{"compound": "TlTh3C", "space_group": "#221", "method": "r²SCAN", "net spin moment [μB/atom]": 0.0}
{"compound": "Fe9Si", "space_group": "P4/mmm", "system": "(001) surface", "method": "r²SCAN", "work function [eV]": 4.9}
{"compound": "Bi4NiY2", "space_group": "#49", "method": "r2SCAN+rVV10", "formation enthalpy [eV/atom]": -0.6}
{"compound": "Os5Re4B", "space_group": "#187", "method": "DFT-LDA", "shear modulus G [GPa]": 247, "E [GPa]": 620}
{"compound": "Fe2PbO4", "space_group": "#1", "method": "HSEsol", "calculated minimum direct energy gap [eV]": 4.06, "density ρ [g/cm^3]": 5.55, "formation energy ΔE_cp relative to the most competing phases [meV per atom]": 67}
{"compound": "In2B", "space_group": "C2", "method": "r²SCAN", "cell volume per atom [Å³/atom]": 22}
{"compound": "AuF4", "space_group": "Fdd2", "method": "r2SCAN+rVV10", "bulk elastic modulus [GPa]": 38}
{"compound": "TiFeO3F", "space_group": "#9", "method": "r2SCAN+U", "formation enthalpy [eV/atom]": -2.7}
{"compound": "La3Y2Si5", "space_group": "Cmcm", "method": "r²SCAN", "remark": "the magnetic order is undecided", "maximum local moment m_max [μB]": 0.18, "magnetization [T]": 0.00, "absolute spin polarisation at the Fermi level [%]": 0.00, "energy gain of the FM state over the most stable alternative spin configuration [meV per magnetic atom]": -2}
{"compound": "β-quartz-type AlPO4", "method": "DD-RSH-CAM", "calculated energy by which the lowest direct gap exceeds the band gap with the DD-RSH-CAM functional [eV]": 0.01}
{"compound": "VAs2O6", "space_group": "P-31m", "system": "start: r²SCAN", "method": "G0W0 from r2SCAN", "G0W0 quasiparticle band gap (r2SCAN starting point) [eV]": 1.96, "minimum direct quasiparticle gap within a single spin channel (G_0W_0, r²SCAN starting point) [eV]": 2.01, "CBM exchange splitting ΔE_ex (G₀W₀/r²SCAN) [eV]": 0.00, "VBM spin splitting from G0W0 with an r2SCAN starting point [eV]": 0.00}
{"compound": "ZrAu2Al2", "space_group": "Pbcm", "method": "r²SCAN", "formation enthalpy [eV/atom]": -0.6}